Computed values

Q: What does HSE give for a Cd_Si center in 4H-SiC (No. 186) (4H polytype, charge +1, spin 3/2, on the hexagonal site of Si, about C3v symmetry) (remark: such values missed their lab check; not corrected for spin contamination; values under 150 MHz may be the supercell's)?
A: The ZFS parameter D (spin-spin only) is 73 MHz and the magnitude of the transverse zero-field splitting from dipolar spin-spin coupling alone is 0.00 MHz.

Q: What does HSE give for a Li_C center in diamond (C) (charge +1, spin 1, about C3v symmetry) (remark: such values missed their lab check; may be spin-contaminated; not corrected for spin contamination)?
A: The ZFS parameter D (spin-spin only) is 6547 MHz and the magnitude of the transverse zero-field splitting from dipolar spin-spin coupling alone is 0.00 MHz.